| Compound | System | Functional | Remark | Result |
|---|---|---|---|---|
| a-In-Ga-O (cation ratio In:Ga = 3:1) | In atom (bonded to 6 O; 2.76 Å from the defect) at interstitial H (charge -1; as a hydroxyl; nearest metals In at 2.6 Å, In at 2.8 Å, In at 2.8 Å, In at 2.9 Å and Ga at 3.0 Å) | HSE06 on r²SCAN geometries | such values missed their lab check, which had only other elements; a learned potential made the glass; the structure isn't a minimum in HSE06; it may ionize in a larger cell; metals trap two of the electrons, and in HSE06 such forms are almost never as stable as charge +1; includes a lasting rearrangement of the glass | ¹¹⁵In quadrupole coupling C_Q (eQV_zz/h) -165 MHz |
| InGaZnO₄ in the amorphous phase | In atom (bonded to 5 O; 3.29 Å from the defect) at an O vacancy (charge +2; the missing O was bonded to 1 In, 2 Ga and 1 Zn; nearest metals Ga at 2.2 Å, Ga at 2.2 Å, In at 2.3 Å, Zn at 2.7 Å and In at 3.3 Å) | HSE06 on r²SCAN geometries | such values missed their lab check, which had only other elements; a learned potential made the glass; the sign means little, as η is near 1 | ¹¹⁵In quadrupole coupling C_Q (eQV_zz/h) 71 MHz |
| a-In-Zn-O (cation ratio In:Zn = 5:1) | In atom (bonded to 5 O; 3.39 Å from the defect) at an O vacancy (charge 0; the missing O was bonded to 3 In; nearest metals In at 1.9 Å, In at 2.5 Å, In at 2.5 Å, In at 3.1 Å and In at 3.3 Å) | LAK on r²SCAN geometries | such values missed their lab check, which had only other elements; a learned potential made the glass; it may ionize in a larger cell | ¹¹⁵In quadrupole coupling C_Q (eQV_zz/h) -205 MHz |
| amorphous In-Ga-Zn oxide (In:Ga:Zn = 2:1:1) | In atom (bonded to 5 O; to 4 O without the defect; 3.37 Å from the defect) at an O vacancy (charge +2; the missing O was bonded to 3 In and 1 Zn; nearest metals In at 2.4 Å, Zn at 2.5 Å, In at 2.6 Å, In at 2.6 Å and In at 3.4 Å) | r2SCAN | such values missed their lab check, which had only other elements; a learned potential made the glass; the sign means little, as η is near 1 | ¹¹⁵In quadrupole coupling C_Q (eQV_zz/h) -311 MHz; asymmetry parameter of the nuclear quadrupole interaction 0.90 |
| amorphous InGaZnO_x (In/Ga/Zn molar ratio 3/1/1) | In atom (bonded to 5 O; 3.97 Å from the defect) at interstitial H (charge +1; as a hydroxyl; nearest metals In at 2.5 Å, In at 2.8 Å, In at 2.9 Å, In at 3.1 Å and In at 3.1 Å) | HSE06 on r²SCAN geometries | such values missed their lab check, which had only other elements; a learned potential made the glass | ¹¹⁵In quadrupole coupling C_Q (eQV_zz/h) 278 MHz |
| amorphous InGaZnO_x (In/Ga/Zn molar ratio 3/1/2) | In atom (bonded to 5 O at 2.07 to 2.26 Å), undefected host, quenched structure no. 4 | HSE06 on r²SCAN geometries | such values missed their lab check, which had only other elements; a learned potential made the glass | ¹¹⁵In quadrupole coupling C_Q (eQV_zz/h) 349 MHz |
| amorphous In-Ga-Zn oxide (In:Ga:Zn = 10:1:1) | In atom (bonded to 5 O at 2.04 to 2.39 Å), defect-free, quenched sample 1 | r2SCAN | such values missed their lab check, which had only other elements; a learned potential made the glass; the sign means little, as η is near 1 | ¹¹⁵In quadrupole coupling C_Q (eQV_zz/h) -84 MHz; asymmetry parameter of the nuclear quadrupole interaction 0.95 |
| In₂O₃ in the amorphous phase | In atom (bonded to 6 O; to 5 O without the defect; 3.45 Å from the defect) at an O vacancy holding one H (charge -1; as H on metal; the missing O was bonded to 3 In; nearest metals In at 1.8 Å, In at 1.9 Å, In at 2.2 Å, In at 3.5 Å and In at 3.5 Å) | r2SCAN | such values missed their lab check, which had only other elements; a learned potential made the glass; it may ionize in a larger cell; metals trap two of the electrons, and in HSE06 such forms are almost never as stable as charge +1 | ¹¹⁵In quadrupole coupling C_Q (eQV_zz/h) -228 MHz; asymmetry parameter of the nuclear quadrupole interaction 0.71 |
| amorphous InGaZnO_x (In/Ga/Zn molar ratio 5/1/3) | In atom (bonded to 6 O; 3.53 Å from the defect) at an O vacancy (charge 0; the missing O was bonded to 3 In and 1 Zn; nearest metals In at 1.7 Å, In at 1.9 Å, Zn at 2.2 Å, In at 2.7 Å and In at 3.5 Å) | LAK on r²SCAN geometries | such values missed their lab check, which had only other elements; a learned potential made the glass | ¹¹⁵In quadrupole coupling C_Q (eQV_zz/h) -254 MHz |
| amorphous In-Ga-Zn oxide (In:Ga:Zn = 4:1:1) | In atom (bonded to 6 O; 3.95 Å from the defect) at interstitial H (charge -1; as H on metal; nearest metals Zn at 1.7 Å, In at 2.1 Å, Ga at 2.2 Å, In at 3.2 Å and In at 3.7 Å) | r2SCAN | such values missed their lab check, which had only other elements; a learned potential made the glass; usually not the lowest form at this charge; includes a lasting rearrangement of the glass | ¹¹⁵In quadrupole coupling C_Q (eQV_zz/h) -133 MHz; asymmetry parameter of the nuclear quadrupole interaction 0.49 |
| amorphous InGaZnO_x (In/Ga/Zn molar ratio 4/2/3) | In atom (bonded to 6 O; 3.51 Å from the defect) at interstitial H (charge +1; as a hydroxyl; nearest metals Zn at 2.3 Å, Zn at 2.4 Å, Zn at 2.4 Å, In at 2.5 Å and Ga at 3.0 Å) | LAK on r²SCAN geometries | such values missed their lab check, which had only other elements; a learned potential made the glass | ¹¹⁵In quadrupole coupling C_Q (eQV_zz/h) 290 MHz |
| a-In-Ga-O (cation ratio In:Ga = 1:1) | In atom (bonded to 6 O at 2.07 to 2.51 Å), undefected host, quenched structure no. 2 | r2SCAN | such values missed their lab check, which had only other elements; a learned potential made the glass | ¹¹⁵In quadrupole coupling C_Q (eQV_zz/h) 264 MHz; asymmetry parameter of the nuclear quadrupole interaction 0.29 |
| amorphous InGaZnO_x (In/Ga/Zn molar ratio 2/1/2) | In atom (bonded to 6 O; 3.56 Å from the defect) at interstitial H (charge -1; as H on metal; nearest metals Ga at 1.6 Å, Ga at 2.1 Å, Zn at 2.9 Å, Ga at 3.2 Å and Ga at 3.2 Å) | HSE06 on r²SCAN geometries | such values missed their lab check, which had only other elements; a learned potential made the glass; usually not the lowest form at this charge; the sign means little, as η is near 1 | ¹¹⁵In quadrupole coupling C_Q (eQV_zz/h) 211 MHz |
| amorphous InGaZnO_x (In/Ga/Zn molar ratio 2/2/1) | In atom (bonded to 6 O at 2.12 to 2.45 Å), undefected host, quenched structure no. 3 | r2SCAN | such values missed their lab check, which had only other elements; a learned potential made the glass | ¹¹⁵In quadrupole coupling C_Q (eQV_zz/h) 224 MHz; asymmetry parameter of the nuclear quadrupole interaction 0.63 |
| a-In-Zn-O (cation ratio In:Zn = 1:1) | In atom (bonded to 5 O; 3.19 Å from the defect) at an O vacancy holding one H (charge +1; as H on metal; the missing O was bonded to 4 In; nearest metals In at 2.1 Å, In at 2.2 Å, In at 2.8 Å, Zn at 3.2 Å and In at 3.2 Å) | HSE06 on r²SCAN geometries | such values missed their lab check, which had only other elements; a learned potential made the glass; includes a lasting rearrangement of the glass | ¹¹⁵In quadrupole coupling C_Q (eQV_zz/h) 241 MHz |
| amorphous InGaZnO_x (In/Ga/Zn molar ratio 1/1/2) | In atom (bonded to 5 O; 3.27 Å from the defect) at interstitial H (charge -1; as H on metal; nearest metals Zn at 1.5 Å, In at 2.0 Å, In at 3.3 Å, Zn at 3.6 Å and In at 3.7 Å) | LAK on r²SCAN geometries | such values missed their lab check, which had only other elements; a learned potential made the glass; usually not the lowest form at this charge; includes a lasting rearrangement of the glass; the sign means little, as η is near 1 | ¹¹⁵In quadrupole coupling C_Q (eQV_zz/h) 123 MHz |